{"formula": "manganese metagermanate ilmenite", "case": "u: Mn 2.7", "xc": "r2SCAN+U with 2.7 eV on Mn", "overpotential of oxygen evolution [V]": 0.78, "free energy of the step from OH to O [eV]": 2.01, "free energy of adsorbed OH [eV]": 1.07}
{"formula": "CrO3V", "sg": "R-3, no. 148", "case": "u: Cr 0 V 0", "xc": "r2SCAN+U with 0 eV on Cr and 0 eV on V", "overpotential of oxygen evolution [V]": 0.86, "free energy of the step from OH to O [eV]": 0.96, "free energy of adsorbed OH [eV]": -0.05}
{"formula": "B6CuNa5Nd4O18", "sg": "Cm, no. 8", "xc": "r2SCAN", "overpotential of oxygen evolution [V]": 0.74, "free energy of the step from OH to O [eV]": 1.97, "free energy of adsorbed OH [eV]": 0.24, "distance from 1.6 eV of the free energy of the step from OH to O [eV]": 0.37}
{"formula": "CoNiO2", "sg": "R-3m, no. 166", "xc": "r2SCAN+U", "overpotential of oxygen evolution [V]": 0.59, "free energy of the step from OH to O [eV]": 1.82, "free energy of adsorbed OH [eV]": 1.43}